DFT results

Calculations on bis(cyclopentadienyl)cobalt adsorbed on clean Ru(0001) (slab cell with a surface area of 1.01 nm²) with transition-state theory on rev-vdW-DF2//r²SCAN+rVV10 (remark: this method missed its lab check on desorption) yield a Arrhenius activation energy of molecular desorption (250 °C) of 1.62 eV, a log10 of the rate constant of molecular desorption in s⁻¹ (150 °C) of -2.4, a log10 of the rate constant of molecular desorption in s⁻¹ (250 °C) of 1.3, a log10 of the rate constant of molecular desorption in s⁻¹ (350 °C) of 3.8 and a log10 of the rate constant of molecular desorption in s⁻¹ (450 °C) of 5.5.

Calculations on (cyclopentadienyl)tris(dimethylamido)hafnium adsorbed on a full inhibitor layer of aniline (bound by aniline + OH* → C6H6N* + H2O; 4.2 per nm²), less one molecule per cell, on a-HfO₂ (6.7 OH/nm²) (slab cell with a surface area of 1.19 nm²) with transition-state theory on optB88-vdW//r²SCAN+rVV10 (remark: not checked against measurements; one patch of a glass that a learned potential made; with estimated vibrations) yield a Arrhenius activation energy of molecular desorption (250 °C) of 0.95 eV, a log10 of the rate constant of molecular desorption in s⁻¹ (150 °C) of 7.7, a log10 of the rate constant of molecular desorption in s⁻¹ (250 °C) of 9.9 and a log10 of the rate constant of molecular desorption in s⁻¹ (350 °C) of 11.4.

With transition-state theory on rev-vdW-DF2//r²SCAN+rVV10, we obtain for bis(ethylcyclopentadienyl)ruthenium adsorbed on a full inhibitor layer of butylamine (bound by BuNH2 → C4H10N* + ½ H2; 6.1 per nm²), less one molecule per cell, on bare Cu(111) (1.48 nm² cell) (remark: not checked against measurements; with estimated vibrations) a Arrhenius activation energy of molecular desorption (250 °C) of 0.56 eV, a log10 of the rate constant of molecular desorption in s⁻¹ (150 °C) of 11.6 and a log10 of the rate constant of molecular desorption in s⁻¹ (250 °C) of 12.9.

With transition-state theory on rev-vdW-DF2//r²SCAN+rVV10, we obtain for MoF6 adsorbed on a full inhibitor layer of acetic acid (bound by AcOH → C2H3O2* + ½ H2; 7.4 per nm²) on bare W(110) (1.48 nm² cell) (remark: not checked against measurements; each molecule is taken to wait as the bound ion; the adsorbed precursor is ionized, so this holds only at about one per cell; with estimated vibrations) a Arrhenius activation energy of molecular desorption (400 °C) of 1.32 eV, a log10 of the rate constant of molecular desorption in s⁻¹ (250 °C) of 2.6, a log10 of the rate constant of molecular desorption in s⁻¹ (400 °C) of 5.5 and a log10 of the rate constant of molecular desorption in s⁻¹ (550 °C) of 7.2.

With transition-state theory on rev-vdW-DF2//r²SCAN+rVV10, we obtain for tricarbonyl(2,3-dimethylbutadiene)ruthenium adsorbed on bare (001) face of TiSi₂ in the C54 structure (Strukturbericht notation) (slab cell with a surface area of 1.57 nm²) (remark: not checked against measurements; the slab has a lower form) a Arrhenius activation energy of molecular desorption (250 °C) of 2.92 eV, a log10 of the rate constant of molecular desorption in s⁻¹ (150 °C) of -13.1, a log10 of the rate constant of molecular desorption in s⁻¹ (250 °C) of -6.4, a log10 of the rate constant of molecular desorption in s⁻¹ (350 °C) of -1.9 and a log10 of the rate constant of molecular desorption in s⁻¹ (450 °C) of 1.3.

Calculations on HfCl4 adsorbed on a full inhibitor layer of acetic acid (bound by AcOH + OH* → C2H3O2* + H2O; 3.4 per nm²), less one molecule per cell, on a-SiO₂ (4.1 OH/nm²) (slab cell with a surface area of 1.45 nm²) with transition-state theory on ωB97M-V//r²SCAN+rVV10 (remark: not checked against measurements; one patch of a glass that a learned potential made; the slab has a lower form; with estimated vibrations) yield a Arrhenius activation energy of molecular desorption (250 °C) of 1.34 eV, a log10 of the rate constant of molecular desorption in s⁻¹ (150 °C) of 1.7, a log10 of the rate constant of molecular desorption in s⁻¹ (250 °C) of 4.8 and a log10 of the rate constant of molecular desorption in s⁻¹ (350 °C) of 6.8.

Calculations on tetrakis(dimethylamido)zirconium adsorbed on a full inhibitor layer of acetylacetone (enol) (bound by Hacac → C5H7O2* + ½ H2; 3.4 per nm²), less one molecule per cell, on clean (100) surface of TiN (slab cell with a surface area of 1.78 nm²) with transition-state theory on r²SCAN+rVV10 (remark: not checked against measurements; with estimated vibrations) yield a Arrhenius activation energy of molecular desorption (250 °C) of 0.67 eV, a log10 of the prefactor of molecular desorption in s⁻¹ (250 °C) of 19.0, a log10 of the rate constant of molecular desorption in s⁻¹ (150 °C) of 11.0 and a log10 of the rate constant of molecular desorption in s⁻¹ (250 °C) of 12.5.

With transition-state theory on optB88-vdW//r²SCAN+rVV10, we obtain for Mo(CO)6 adsorbed on a full inhibitor layer of benzenethiol (bound by PhSH + OH* → C6H5S* + H2O; 2.7 per nm²), less one molecule per cell, on amorphous Al2O3 with 7.2 OH per nm² (1.11 nm² cell) (remark: not checked against measurements; a better pose may have been missed; one patch of a glass that a learned potential made; the slab has a lower form; with estimated vibrations) a Arrhenius activation energy of molecular desorption (250 °C) of 0.78 eV, a log10 of the rate constant of molecular desorption in s⁻¹ (150 °C) of 8.3, a log10 of the rate constant of molecular desorption in s⁻¹ (250 °C) of 10.1 and a log10 of the rate constant of molecular desorption in s⁻¹ (350 °C) of 11.3.

Calculations on tetrakis(dimethylamido)hafnium adsorbed on a full inhibitor layer of aniline (bound by aniline + OH* → C6H6N* + H2O; 3.6 per nm²), less one molecule per cell, on (0001) surface of wurtzite CoO bearing 5.7 bridging OH groups per square nanometre, representing cobalt native oxide (slab cell with a surface area of 1.40 nm²) with transition-state theory on r²SCAN+rVV10 (remark: not checked against measurements; with estimated vibrations) yield a Arrhenius activation energy of molecular desorption (250 °C) of 0.90 eV, a log10 of the prefactor of molecular desorption in s⁻¹ (250 °C) of 19.1, a log10 of the rate constant of molecular desorption in s⁻¹ (150 °C) of 8.3, a log10 of the rate constant of molecular desorption in s⁻¹ (250 °C) of 10.4 and a log10 of the rate constant of molecular desorption in s⁻¹ (350 °C) of 11.8.

Calculations on bis(cyclopentadienyl)dihydridomolybdenum adsorbed on clean Co(0001) (slab cell with a surface area of 0.84 nm²) with transition-state theory on rev-vdW-DF2//r²SCAN+rVV10 (remark: this method missed its lab check on desorption; crowded by its periodic images; the adsorbed molecule has a nearly broken bond) yield a Arrhenius activation energy of molecular desorption (250 °C) of 2.15 eV, a log10 of the rate constant of molecular desorption in s⁻¹ (150 °C) of -7.8, a log10 of the rate constant of molecular desorption in s⁻¹ (250 °C) of -2.9, a log10 of the rate constant of molecular desorption in s⁻¹ (350 °C) of 0.4 and a log10 of the rate constant of molecular desorption in s⁻¹ (450 °C) of 2.8.

With transition-state theory on optB88-vdW//r²SCAN+rVV10, we obtain for Mo(C6H6)2 adsorbed on a full inhibitor layer of acetylacetone (enol) (bound by Hacac → C5H7O2* + ½ H2; 3.3 per nm²) on clean Mo(110) (slab cell with a surface area of 1.54 nm²) (remark: not checked against measurements; a structure isn't fully relaxed; with estimated vibrations) a Arrhenius activation energy of molecular desorption (250 °C) of 0.56 eV, a log10 of the rate constant of molecular desorption in s⁻¹ (150 °C) of 9.8, a log10 of the rate constant of molecular desorption in s⁻¹ (250 °C) of 11.1 and a log10 of the rate constant of molecular desorption in s⁻¹ (350 °C) of 11.9.

Calculations on dimethylbis(methylcyclopentadienyl)hafnium adsorbed on a-TiO₂ (4.1 OH/nm²) (slab cell with a surface area of 1.46 nm²) with transition-state theory on HSE06-D3(BJ)//r²SCAN+rVV10 (remark: not checked against measurements; one patch of a glass that a learned potential made) yield a Arrhenius activation energy of molecular desorption (250 °C) of 1.40 eV, a log10 of the rate constant of molecular desorption in s⁻¹ (150 °C) of 1.4, a log10 of the rate constant of molecular desorption in s⁻¹ (250 °C) of 4.7, a log10 of the rate constant of molecular desorption in s⁻¹ (350 °C) of 6.8 and a log10 of the rate constant of molecular desorption in s⁻¹ (450 °C) of 8.4.

With transition-state theory on HSE06-D3(BJ)//r²SCAN+rVV10, we obtain for bis(cyclopentadienyl)dihydridomolybdenum adsorbed on a full inhibitor layer of acetylacetone (enol) (bound by Hacac + NH2* → C5H7O2* + NH3; 3.4 per nm²), less one molecule per cell, on amorphous Si3N4 with 4.3 NH2 and 4.3 NH per nm² (1.16 nm² cell) (remark: not checked against measurements; one patch of a glass that a learned potential made; the slab has a lower form; with estimated vibrations) a Arrhenius activation energy of molecular desorption (250 °C) of 0.66 eV, a log10 of the rate constant of molecular desorption in s⁻¹ (150 °C) of 9.2, a log10 of the rate constant of molecular desorption in s⁻¹ (250 °C) of 10.7 and a log10 of the rate constant of molecular desorption in s⁻¹ (350 °C) of 11.7.

Calculations on MoO2Cl2 adsorbed on a full inhibitor layer of trimethoxy(propyl)silane (bound by Si(nPr)(OMe)3 + H* → SiC5H13O2* + CH4O; 2.3 per nm²), less one molecule per cell, on hydroxylated monoclinic ZrO2(-111), with 4.5 bridging OH per nm² (1.33 nm² cell) with transition-state theory on rev-vdW-DF2//r²SCAN+rVV10 (remark: not checked against measurements; with estimated vibrations) yield a Arrhenius activation energy of molecular desorption (400 °C) of 2.01 eV, a log10 of the rate constant of molecular desorption in s⁻¹ (250 °C) of -0.7, a log10 of the rate constant of molecular desorption in s⁻¹ (400 °C) of 3.6 and a log10 of the rate constant of molecular desorption in s⁻¹ (550 °C) of 6.4.